Calculated properties

Task: estimate the PBE+D3(BJ) result for Pt3TeSe5 in Cm ((010) biaxial strain, ε = +0.8%).
Answer: first-shell Te bond distance (max.) 2.660 angstrom and relative change in the (010) interplanar spacing -0.447 %

Task: estimate the PBE result for ordered AgIn0.5Ga0.5Te2 in Ama2 ((001) biaxial strain, ε = +1%).
Answer: first-shell Te bond distance (max.) 3.000 angstrom and relative change in the (001) interplanar spacing -1.356 %

Q: What does PBE give for AuFeOTe in Cmme?
A: The first-shell Te bond distance (max.) is 2.878 angstrom.

Q: What does PBE+D3(BJ) give for LaYTe6 in Amm2 ((001) biaxial strain, ε = -1%)?
A: The first-shell Te bond distance (max.) is 3.374 angstrom and the relative change in the (001) interplanar spacing is 0.543 %.

Q: What does PBEsol give for ordered In0.5Ga0.5Se0.75Te0.25 in Fmm2?
A: The first-shell Te bond distance (max.) is 2.638 angstrom.

Q: What does rev-vdW-DF2 give for Mo2SeTe3 in Imm2 (+2% biaxial strain in the (010) plane)?
A: The first-shell Te bond distance (max.) is 2.757 angstrom and the relative change in the (010) interplanar spacing is -1.044 %.

Q: What does rev-vdW-DF2 give for FeTe in Cmme (-2.4% biaxial strain in the (001) plane)?
A: The first-shell Te bond distance (max.) is 2.529 angstrom and the relative change in the (001) interplanar spacing is 2.075 %.

Task: estimate the PBE+D3(BJ) result for InTe in C2/m ((001) biaxial strain, ε = -1.5%).
Answer: first-shell Te bond distance (max.) 2.906 angstrom and relative change in the (001) interplanar spacing 3.134 %

Q: What does PBE give for InSbTe3 in Immm (at 6 GPa)?
A: The first-shell Te bond distance (max.) is 3.190 angstrom and the volume change is -10.16 %.

Q: What does r2SCAN+rVV10 give for ordered GeS0.25Se0.25Te0.5 in Pm ((001) biaxial strain, ε = -1.6%)?
A: The first-shell Te bond distance (max.) is 2.757 angstrom.

Q: What does rev-vdW-DF2 give for ordered W0.25Mo0.75S0.75Te1.25 in Pm (at 4 GPa)?
A: The first-shell Te bond distance (max.) is 2.725 angstrom and the volume change is -7.553 %.

Q: What does PBE give for Pb6SeTe5 in C2/m ((100) biaxial strain, ε = +1.2%)?
A: The first-shell Te bond distance (max.) is 3.320 angstrom.

Q: What does PBE+D3(BJ) give for ordered Sb2Te0.75Se2.25 in Pm (uniaxially strained by -0.5% along [010])?
A: The first-shell Te bond distance (max.) is 2.957 angstrom and the average transverse strain is 0.170 %.

Q: What does PBEsol give for SnPtTe4 in P2/m (uniaxially strained by -1.2% along [010])?
A: The first-shell Te bond distance (max.) is 2.980 angstrom and the average transverse strain is 0.452 %.

Q: What does r2SCAN+D3(BJ) give for Mo2SSe2Te in Cm (+2.4% uniaxial strain along [001])?
A: The first-shell Te bond distance (max.) is 2.712 angstrom and the average transverse strain is -0.467 %.

Task: estimate the PBE+D3(BJ) result for 1T'-TaTe2 in C2/m ((001) biaxial strain, ε = +1.6%).
Answer: first-shell Te bond distance (max.) 2.892 angstrom and relative change in the (001) interplanar spacing -0.479 %